{"formula": "Na2GeSeCl2", "sg": "P21/m", "xc": "r2SCAN+rVV10", "DOS effective mass of electrons m_de [m₀]": 0.61, "lightest principal electron mass [m₀]": 0.14, "interband spacing to the next-higher band at the electron band edge [eV]": 0.26, "DOS effective mass m_d* for holes [m₀]": 0.51, "minimum eigenvalue of the hole effective-mass tensor [m₀]": 0.15, "splitting between the top two valence bands at the VBM [eV]": 0.18}
{"formula": "AsTeI", "sg": "P21/m", "xc": "r2SCAN+D4", "DOS effective mass of electrons m_de [m₀]": 0.51, "closest approach in energy of the next band to the lowest conduction band in the vicinity of the CBM [eV]": 0.71, "lightest principal electron mass [m₀]": 0.20, "m*_e along the heaviest axis [m₀]": 0.75, "interband spacing to the next-higher band at the electron band edge [eV]": 0.87, "DOS effective mass m_d* for holes [m₀]": 3.35}
{"formula": "orthorhombic MgSiN2", "sg": "Pna21", "xc": "r²SCAN", "DOS effective mass of electrons m_de [m₀]": 0.36, "lightest principal electron mass [m₀]": 0.36, "m*_e along the heaviest axis [m₀]": 0.38, "interband spacing to the next-higher band at the electron band edge [eV]": 1.27, "DOS effective mass m_d* for holes [m₀]": 3.15, "minimum eigenvalue of the hole effective-mass tensor [m₀]": 0.95}
{"formula": "KSn2I5", "sg": "I4/mcm", "xc": "r2SCAN+rVV10", "DOS effective mass of electrons m_de [m₀]": 0.85, "lightest principal electron mass [m₀]": 0.21, "interband spacing to the next-higher band at the electron band edge [eV]": 0.64, "DOS effective mass m_d* for holes [m₀]": 4.72, "minimum eigenvalue of the hole effective-mass tensor [m₀]": 1.41, "largest principal effective mass of holes [m₀]": 2.50}
{"formula": "Mg2SnO4", "sg": "R3m", "xc": "r²SCAN", "DOS effective mass of electrons m_de [m₀]": 0.29, "lightest principal electron mass [m₀]": 0.29, "m*_e along the heaviest axis [m₀]": 0.32, "interband spacing to the next-higher band at the electron band edge [eV]": 3.22, "DOS effective mass m_d* for holes [m₀]": 6.78, "minimum eigenvalue of the hole effective-mass tensor [m₀]": 2.96}
{"formula": "Cd2ZnTeO6", "sg": "P21/c", "xc": "r2SCAN+rVV10", "DOS effective mass of electrons m_de [m₀]": 0.23, "lightest principal electron mass [m₀]": 0.23, "m*_e along the heaviest axis [m₀]": 0.24, "interband spacing to the next-higher band at the electron band edge [eV]": 3.09, "DOS effective mass m_d* for holes [m₀]": 5.17, "minimum eigenvalue of the hole effective-mass tensor [m₀]": 2.60}
{"formula": "CrSb2S4Br", "sg": "C2/m", "xc": "r2SCAN+rVV10", "DOS effective mass of electrons m_de [m₀]": 2.32, "lightest principal electron mass [m₀]": 1.15, "m*_e along the heaviest axis [m₀]": 2.28, "interband spacing to the next-higher band at the electron band edge [eV]": 0.43, "DOS effective mass m_d* for holes [m₀]": 0.91, "minimum eigenvalue of the hole effective-mass tensor [m₀]": 0.40}
{"formula": "double perovskite cesium silver antimony chloride", "sg": "Fm-3m", "xc": "r²SCAN", "DOS effective mass of electrons m_de [m₀]": 0.908, "lightest principal electron mass [m₀]": 0.366, "m*_e along the heaviest axis [m₀]": 0.366, "interband spacing to the next-higher band at the electron band edge [eV]": 2.08, "DOS effective mass m_d* for holes [m₀]": 1.316, "minimum eigenvalue of the hole effective-mass tensor [m₀]": 0.479}
{"formula": "brizziite (sodium antimonate)", "xc": "r²SCAN", "DOS effective mass of electrons m_de [m₀]": 0.42, "lightest principal electron mass [m₀]": 0.37, "m*_e along the heaviest axis [m₀]": 0.57, "interband spacing to the next-higher band at the electron band edge [eV]": 3.31, "DOS effective mass m_d* for holes [m₀]": 20.78, "minimum eigenvalue of the hole effective-mass tensor [m₀]": 9.12}
{"formula": "WMo2Se4S2", "sg": "P3m1", "xc": "r2SCAN+D4", "DOS effective mass of electrons m_de [m₀]": 1.14, "closest approach in energy of the next band to the lowest conduction band in the vicinity of the CBM [eV]": 0.59, "lightest principal electron mass [m₀]": 0.29, "interband spacing to the next-higher band at the electron band edge [eV]": 0.66, "DOS effective mass m_d* for holes [m₀]": 0.87, "minimum splitting between the top two valence bands near the VBM [eV]": 0.11}
{"formula": "Ba2PI", "sg": "R-3m", "xc": "r2SCAN+rVV10", "DOS effective mass of electrons m_de [m₀]": 1.12, "lightest principal electron mass [m₀]": 0.46, "m*_e along the heaviest axis [m₀]": 0.48, "interband spacing to the next-higher band at the electron band edge [eV]": 2.06, "DOS effective mass m_d* for holes [m₀]": 11.10, "minimum eigenvalue of the hole effective-mass tensor [m₀]": 5.29}
{"formula": "MgMn2As2", "sg": "P-3m1", "xc": "r2SCAN+rVV10", "DOS effective mass of electrons m_de [m₀]": 4.04, "lightest principal electron mass [m₀]": 1.16, "m*_e along the heaviest axis [m₀]": 1.31, "interband spacing to the next-higher band at the electron band edge [eV]": 0.65, "DOS effective mass m_d* for holes [m₀]": 1.40, "minimum eigenvalue of the hole effective-mass tensor [m₀]": 0.30}
{"formula": "TlCu3O2", "sg": "P-3m1", "xc": "r²SCAN", "DOS effective mass of electrons m_de [m₀]": 1.322, "lightest principal electron mass [m₀]": 0.545, "m*_e along the heaviest axis [m₀]": 0.775, "interband spacing to the next-higher band at the electron band edge [eV]": 1.73, "DOS effective mass m_d* for holes [m₀]": 2.61, "minimum eigenvalue of the hole effective-mass tensor [m₀]": 0.939}
{"formula": "Rb2Pt3Te4", "sg": "Fmmm", "xc": "r2SCAN+rVV10", "DOS effective mass of electrons m_de [m₀]": 0.85, "lightest principal electron mass [m₀]": 0.33, "m*_e along the heaviest axis [m₀]": 1.05, "interband spacing to the next-higher band at the electron band edge [eV]": 1.02, "DOS effective mass m_d* for holes [m₀]": 0.74, "minimum eigenvalue of the hole effective-mass tensor [m₀]": 0.34}
{"formula": "MgS2", "sg": "Pnnm", "xc": "r2SCAN+rVV10", "DOS effective mass of electrons m_de [m₀]": 3.00, "lightest principal electron mass [m₀]": 0.56, "m*_e along the heaviest axis [m₀]": 0.99, "interband spacing to the next-higher band at the electron band edge [eV]": 0.23, "DOS effective mass m_d* for holes [m₀]": 2.52, "minimum eigenvalue of the hole effective-mass tensor [m₀]": 0.47}
{"formula": "defect chalcopyrite cadmium gallium telluride", "xc": "r2SCAN+rVV10", "DOS effective mass of electrons m_de [m₀]": 0.40, "lightest principal electron mass [m₀]": 0.30, "m*_e along the heaviest axis [m₀]": 0.40, "interband spacing to the next-higher band at the electron band edge [eV]": 0.12, "DOS effective mass m_d* for holes [m₀]": 1.19, "minimum eigenvalue of the hole effective-mass tensor [m₀]": 0.57}
{"formula": "InTeBr", "sg": "P21/c", "xc": "r2SCAN+rVV10", "DOS effective mass of electrons m_de [m₀]": 1.34, "lightest principal electron mass [m₀]": 0.45, "m*_e along the heaviest axis [m₀]": 2.15, "interband spacing to the next-higher band at the electron band edge [eV]": 0.07, "DOS effective mass m_d* for holes [m₀]": 1.02, "minimum eigenvalue of the hole effective-mass tensor [m₀]": 0.36}
{"formula": "ZnIn2Se4 (zinc indium selenide)", "sg": "R3m", "xc": "r2SCAN+rVV10", "DOS effective mass of electrons m_de [m₀]": 0.09, "lightest principal electron mass [m₀]": 0.10, "m*_e along the heaviest axis [m₀]": 0.11, "interband spacing to the next-higher band at the electron band edge [eV]": 1.48, "DOS effective mass m_d* for holes [m₀]": 2.16, "minimum eigenvalue of the hole effective-mass tensor [m₀]": 0.50}
{"formula": "hexagonal lanthana", "xc": "r²SCAN", "DOS effective mass of electrons m_de [m₀]": 2.92, "lightest principal electron mass [m₀]": 1.22, "m*_e along the heaviest axis [m₀]": 2.12, "interband spacing to the next-higher band at the electron band edge [eV]": 1.03, "DOS effective mass m_d* for holes [m₀]": 9.85, "minimum eigenvalue of the hole effective-mass tensor [m₀]": 1.29}
{"formula": "Ge3(BO3)2", "sg": "R-3c", "xc": "r2SCAN+rVV10", "DOS effective mass of electrons m_de [m₀]": 10.05, "lightest principal electron mass [m₀]": 2.18, "m*_e along the heaviest axis [m₀]": 7.15, "interband spacing to the next-higher band at the electron band edge [eV]": 0.03, "DOS effective mass m_d* for holes [m₀]": 11.59, "minimum eigenvalue of the hole effective-mass tensor [m₀]": 2.33}
{"formula": "SrLa2H4O2", "sg": "I4/mmm", "xc": "r²SCAN", "DOS effective mass of electrons m_de [m₀]": 3.31, "lightest principal electron mass [m₀]": 1.20, "m*_e along the heaviest axis [m₀]": 31.63, "interband spacing to the next-higher band at the electron band edge [eV]": 0.11, "DOS effective mass m_d* for holes [m₀]": 0.58, "minimum eigenvalue of the hole effective-mass tensor [m₀]": 0.54}
{"formula": "Ba2Cd(BO3)2", "sg": "C2/m", "xc": "r²SCAN", "DOS effective mass of electrons m_de [m₀]": 0.48, "lightest principal electron mass [m₀]": 0.39, "m*_e along the heaviest axis [m₀]": 0.63, "interband spacing to the next-higher band at the electron band edge [eV]": 1.10, "DOS effective mass m_d* for holes [m₀]": 2.60, "minimum eigenvalue of the hole effective-mass tensor [m₀]": 0.74}
{"formula": "Ga2GeO5", "sg": "C2/c", "xc": "r²SCAN", "DOS effective mass of electrons m_de [m₀]": 0.26, "lightest principal electron mass [m₀]": 0.26, "m*_e along the heaviest axis [m₀]": 0.28, "interband spacing to the next-higher band at the electron band edge [eV]": 3.31, "DOS effective mass m_d* for holes [m₀]": 6.96, "minimum eigenvalue of the hole effective-mass tensor [m₀]": 1.36}
{"formula": "Tl3Bi2I9", "sg": "P-3m1", "xc": "r2SCAN+rVV10", "DOS effective mass of electrons m_de [m₀]": 0.32, "lightest principal electron mass [m₀]": 0.25, "m*_e along the heaviest axis [m₀]": 0.35, "interband spacing to the next-higher band at the electron band edge [eV]": 0.91, "DOS effective mass m_d* for holes [m₀]": 6.35, "minimum eigenvalue of the hole effective-mass tensor [m₀]": 1.62}
{"formula": "KAcSiSe4", "sg": "P21", "xc": "r2SCAN+rVV10", "DOS effective mass of electrons m_de [m₀]": 1.20, "lightest principal electron mass [m₀]": 0.48, "m*_e along the heaviest axis [m₀]": 4.45, "interband spacing to the next-higher band at the electron band edge [eV]": 0.49, "DOS effective mass m_d* for holes [m₀]": 2.61, "minimum eigenvalue of the hole effective-mass tensor [m₀]": 0.22}
{"formula": "La4AuO4I3", "sg": "Amm2", "xc": "r²SCAN", "DOS effective mass of electrons m_de [m₀]": 0.92, "lightest principal electron mass [m₀]": 0.54, "m*_e along the heaviest axis [m₀]": 1.35, "interband spacing to the next-higher band at the electron band edge [eV]": 0.76, "DOS effective mass m_d* for holes [m₀]": 7.55, "minimum eigenvalue of the hole effective-mass tensor [m₀]": 2.50}
{"formula": "AgAuCl2", "sg": "Pccm", "xc": "r²SCAN", "DOS effective mass of electrons m_de [m₀]": 0.75, "lightest principal electron mass [m₀]": 0.42, "m*_e along the heaviest axis [m₀]": 1.29, "interband spacing to the next-higher band at the electron band edge [eV]": 1.08, "DOS effective mass m_d* for holes [m₀]": 0.63, "minimum eigenvalue of the hole effective-mass tensor [m₀]": 0.26}
{"formula": "ordered ZrI1.5Cl0.5", "sg": "Pmn21", "xc": "r2SCAN+rVV10", "DOS effective mass of electrons m_de [m₀]": 4.80, "lightest principal electron mass [m₀]": 0.44, "interband spacing to the next-higher band at the electron band edge [eV]": 0.01, "DOS effective mass m_d* for holes [m₀]": 1.50, "minimum eigenvalue of the hole effective-mass tensor [m₀]": 0.93, "largest principal effective mass of holes [m₀]": 1.22}
{"formula": "Li4FeSb2", "sg": "P4/nmm", "xc": "r²SCAN", "DOS effective mass of electrons m_de [m₀]": 1.74, "lightest principal electron mass [m₀]": 0.76, "interband spacing to the next-higher band at the electron band edge [eV]": 0.58, "DOS effective mass m_d* for holes [m₀]": 3.45, "minimum eigenvalue of the hole effective-mass tensor [m₀]": 0.75, "largest principal effective mass of holes [m₀]": 8.58}
{"formula": "Ba2SiP4", "sg": "I-42d", "xc": "r2SCAN+rVV10", "DOS effective mass of electrons m_de [m₀]": 1.55, "lightest principal electron mass [m₀]": 0.41, "m*_e along the heaviest axis [m₀]": 1.69, "interband spacing to the next-higher band at the electron band edge [eV]": 0.69, "DOS effective mass m_d* for holes [m₀]": 1.77, "minimum eigenvalue of the hole effective-mass tensor [m₀]": 0.86}
{"formula": "CrSBr", "sg": "Pmmn", "xc": "r2SCAN+rVV10", "DOS effective mass of electrons m_de [m₀]": 3.46, "lightest principal electron mass [m₀]": 0.23, "m*_e along the heaviest axis [m₀]": 33.43, "interband spacing to the next-higher band at the electron band edge [eV]": 0.00, "DOS effective mass m_d* for holes [m₀]": 0.87, "minimum eigenvalue of the hole effective-mass tensor [m₀]": 0.50}
{"formula": "ordered Sr0.5Ca0.5AgP", "sg": "P-3m1", "xc": "r2SCAN+rVV10", "DOS effective mass of electrons m_de [m₀]": 2.617, "lightest principal electron mass [m₀]": 0.45, "m*_e along the heaviest axis [m₀]": 2.213, "interband spacing to the next-higher band at the electron band edge [eV]": 0.33, "DOS effective mass m_d* for holes [m₀]": 0.366, "minimum eigenvalue of the hole effective-mass tensor [m₀]": 0.13}